Calculated properties

monoclinic Na₂CuF₄ (#14), -1.2% biaxial strain in the (010) plane by GGA-PBEsol => max. atomic spin moment ms 0.707 μ_B, E_strained − E_unstrained 1.236 meV atom⁻¹, average in-plane stress (tensile positive) -1.000 GPa
rhombohedral In₂Ga₅P₅Sb₂ (#160) by SevenNet-0 (machine-learned potential) => average volume per atom 24.8 A^3/atom
inverse perovskite Ti₃InN, +1% biaxial strain in the (001) plane by GGA-PBEsol => calculated bandgap 0.00 eV
triclinic ordered Zn₀.₂Cd₀.₈S₀.₈Se₀.₂ (#1), -0.5% uniaxial strain along [010] by sX-LDA => calculated bandgap 1.75 eV
tetragonal Hf₄NbGa₃ (#139) by GGA-PBEsol => formation energy from the elements -0.38 eV per atom
tetragonal GeH₈ (#119), at 1 GPa by GLLB-SC => hole conductivity effective mass (directional harmonic mean) 2.994 mₑ
tetragonal Fe₇Pt₃PdNi₃ (#99) by GGA-PBEsol => formation energy from the elements -0.08 eV per atom
monoclinic Pb₃Mg₃S₂Se₄ (#8) by r²SCAN => CBM effective mass 0.58 mₑ
trigonal ordered MnS₀.₇₅Se₀.₂₅ (#156) by SevenNet-l3i5 (machine-learned potential) => elastic stiffness coefficient c44 13.00 GPa, νH 0.405, longitudinal sound velocity vl (polycrystalline) 4.898 km s⁻¹, S-wave velocity of the polycrystalline material 1.959 km s⁻¹, elastic-constant Debye temperature TD 230.9 K
hexagonal Mn₃Co (#194) by rMS-RPBEl (remark: doubtful: it includes the strain energy of another functional's geometry) => formation energy from the elements 0.13 eV per atom
AgPSe (Pnma) by LDA (remark: doubtful: it includes the strain energy of another functional's geometry) => formation energy from the elements 0.01 eV per atom
trigonal Mo₂TaV₃C₄ (#164) by r²SCAN => density of electronic states g(E) within roughly 0.2 eV on either side of the Fermi level 0.526 states/eV per atom
BrI (Cmcm) by optPBE-vdW (remark: doubtful: it relaxed to a cell whose proportions differ from the given one's by over 8%) => CBM effective mass 0.82 mₑ
monoclinic CoRu₅Sn₆ (#12), +2.4% biaxial strain in the (001) plane by HSE06 (remark: doubtful) => average volume per atom 19.8 A^3/atom
orthorhombic HfSnMnN (#63) by MS-B86bl => density of electronic states g(E) within roughly 0.2 eV on either side of the Fermi level 0.781 states/eV per atom
tetragonal ordered NiMoSi₁.₅Ge₀.₅ (#99) by RPA@r2SCAN => formation energy from the elements -0.06 eV per atom